Computed values

bare Ru(0001) versus amorphous SiO2 with 4.1 OH per nm², initial uptake of (1,3-cyclohexadiene)(p-cymene)ruthenium after the inhibitor aniline (100 Pa; a layer with a one-molecule gap in each cell wherever it stays), precursor at 10 Pa
functional: transition-state theory on r2SCAN+rVV10 (no better than guessing on published processes)
remark: this method missed its lab check on sticking probabilities; first steps on ideal surfaces, not a film's selectivity; one patch of a glass that a learned potential made; the limits are for a further step that takes 1 s or no time; the slab has a lower form; this approach missed its lab check on selectivity; uptake on Ru(0001) may be too high; uptake on SiO2 may be too low
minimum log10 ratio of the uptake rate on Ru(0001) to that on SiO2 at 150 °C: 1.3
minimum log10 ratio of the uptake rate on Ru(0001) to that on SiO2 at 250 °C: 2.3
minimum log10 ratio of the uptake rate on Ru(0001) to that on SiO2 at 350 °C: 3.1
upper limit of log10(R_Ru(0001)/R_SiO2) for uptake at 150 °C: 7.1
upper limit of log10(R_Ru(0001)/R_SiO2) for uptake at 250 °C: 9.6
upper limit of log10(R_Ru(0001)/R_SiO2) for uptake at 350 °C: 11.3